Calculations on C20H16Br2CuN8O8 (#2) with r2SCAN+rVV10 yield a net magnetic moment of 0.02 μB/atom.

With r2SCAN+rVV10, we obtain for TlNpI6 (C2/m) a formation energy of -0.79 eV/atom.